Computed values

- BeAl<sub>2</sub>O<sub>4</sub> [Fd-3m], compare: structure: PBEsol against the same structure relaxed again ΔE (PBEsol) with respect to the trial's reported lower-lying structure 51 meV atom⁻¹
- tetragonal ZrOS [P4/nmm], compare: structure: PBEsol against the same structure relaxed again ΔE (PBEsol) with respect to the trial's reported lower-lying structure -21 meV atom⁻¹
- γ-Si3N4 [Fd-3m], compare: structure: PBEsol against the same structure relaxed again ΔE (PBEsol) with respect to the trial's reported lower-lying structure 78 meV atom⁻¹
- HPC-Bi<sub>2</sub>O<sub>3</sub>, compare: structure: PBEsol against the same structure relaxed again ΔE (PBEsol) with respect to the trial's reported lower-lying structure 39 meV atom⁻¹